| formula | case | theory | remark | result |
|---|---|---|---|---|
| amorphous SiO2 with 4.1 OH per nm² | reaction O-H* + HfCp2Cl2 → O-Hf(C5H5)Cl2* + CpH (HfCp2Cl2 = dichlorobis(cyclopentadienyl)hafnium) at a full inhibitor layer of acetic acid (bound by AcOH + OH* → C2H3O2* + H2O; 3.4 per nm²), 1.45 nm² cell, gas at 10 Pa | transition-state theory on r2SCAN+rVV10 | not checked against measurements; a spectator ligand has slipped on or left its metal; one patch of a glass that a learned potential made; the slab has a lower form; with estimated vibrations | lg(A/s⁻¹) for the forward reaction of the adsorbed reactant, T = 250 °C 10.6; base-10 logarithm of the unimolecular rate constant from the adsorbed state in s⁻¹ at 250 °C -21.5 |
| clean C54-TiSi$_{2}$(001) | reaction Hf(NMe2)4 → Hf(NMe2)3* + NMe2* (Hf(NMe2)4 = tetrakis(dimethylamido)hafnium) at a full inhibitor layer of aniline (bound by aniline → C6H6N* + H*; 4.5 per nm²), less one molecule per cell,, in-plane cell area 1.57 nm², pressure of the gas 10 Pa | transition-state theory on r2SCAN+rVV10 | not checked against measurements; other bonds change too; the slab has a lower form; with estimated vibrations | lg(A/s⁻¹) for the forward reaction of the adsorbed reactant, T = 250 °C 8.1; base-10 logarithm of the unimolecular rate constant from the adsorbed state in s⁻¹ at 250 °C -7.3 |
| amorphous Si$_{2}$N$_{2}$O functionalized with NH$_{2}$ at 1.7/nm², OH at 3.4/nm² and NH at 3.4/nm² | reaction OH* + BuSH → SBu* + H2O (BuSH = butanethiol), in-plane cell area 1.18 nm², pressure of the gas 10 Pa | transition-state theory on r2SCAN+rVV10 | this method missed its lab check on sticking probabilities; its edge-sharing tetrahedra may be unusually reactive; one patch of a glass that a learned potential made; the slab has a lower form; with estimated vibrations | lg(A/s⁻¹) for the forward reaction of the adsorbed reactant, T = 250 °C 11.5; base-10 logarithm of the unimolecular rate constant from the adsorbed state in s⁻¹ at 250 °C -4.1 |
| bare Cu(111) | reaction CoCp2 → Co(C5H5)* + C5H5* (CoCp2 = bis(cyclopentadienyl)cobalt) at a full inhibitor layer of aniline (bound by aniline → C6H6N* + ½ H2; 5.4 per nm²), less one molecule per cell,, 1.48 nm² cell, gas at 10 Pa | transition-state theory on r2SCAN+rVV10 | not checked against measurements; a surface atom is drawn up, over an unknown barrier; from a constrained structure, not a true saddle; with estimated vibrations | lg(A/s⁻¹) for the forward reaction of the adsorbed reactant, T = 250 °C 12.7; base-10 logarithm of the unimolecular rate constant from the adsorbed state in s⁻¹ at 250 °C -23.6 |
| bare Ru(0001) surface | reaction [C2H5S]* + HfCp(NMe2)3 → NMe2* + [C2H5S]Hf(C5H5)(NMe2)2 (HfCp(NMe2)3 = (cyclopentadienyl)tris(dimethylamido)hafnium) at a full inhibitor layer of ethanethiol (bound by EtSH → C2H5S* + ½ H2; 6.3 per nm²), in-plane cell area 1.57 nm², pressure of the gas 10 Pa | transition-state theory on r2SCAN+rVV10 | not checked against measurements; a structure isn't fully relaxed; an inhibitor lifts off the surface, over an unknown barrier; from a constrained structure, not a true saddle; with estimated vibrations | lg(A/s⁻¹) for the forward reaction of the adsorbed reactant, T = 250 °C 8.4; base-10 logarithm of the unimolecular rate constant from the adsorbed state in s⁻¹ at 250 °C -43.2 |
| bare W(110) surface | reaction AlMe3 → AlMe2* + Me* (AlMe3 = trimethylaluminium) at a full inhibitor layer of (dimethylamino)trimethylsilane (bound by SiMe3(NMe2) → SiC5H14N* + ½ H2; 2.0 per nm²), less one molecule per cell,, in-plane cell area 1.48 nm², pressure of the gas 10 Pa | transition-state theory on r2SCAN+rVV10 | not checked against measurements; with estimated vibrations | lg(A/s⁻¹) for the forward reaction of the adsorbed reactant, T = 250 °C 13.1; base-10 logarithm of the unimolecular rate constant from the adsorbed state in s⁻¹ at 250 °C 11.3 |
| Cu2O(100) with 5.6 bridging OH per nm² (a model of copper's native oxide) | reaction MoF6 → MoF5* + F*, 1.43 nm² cell, gas at 10 Pa | transition-state theory on r2SCAN+rVV10 | this method missed its lab check on sticking probabilities; a spin crossing wasn't calculated; a structure isn't fully relaxed; an electron probably moves on adsorption; the adsorbed molecule is an ion; with estimated vibrations | lg(A/s⁻¹) for the forward reaction of the adsorbed reactant, T = 250 °C 11.5; base-10 logarithm of the unimolecular rate constant from the adsorbed state in s⁻¹ at 250 °C 2.2 |
| amorphous Al$_{2}$O$_{3}$ surface with an OH density of 7.2 nm⁻² | reaction O-[C3H9Si]* + MoO2Cl2 → O-MoOCl2(O[C3H9Si])* at a full inhibitor layer of chlorotrimethylsilane (bound by SiMe3Cl + H* → SiC3H9* + HCl; 2.7 per nm²), in-plane cell area 1.11 nm², pressure of the gas 10 Pa | transition-state theory on r2SCAN+rVV10 | not checked against measurements; one patch of a glass that a learned potential made; the slab has a lower form; with estimated vibrations | lg(A/s⁻¹) for the forward reaction of the adsorbed reactant, T = 400 °C 13.2; base-10 logarithm of the unimolecular rate constant from the adsorbed state in s⁻¹ at 400 °C 1.9 |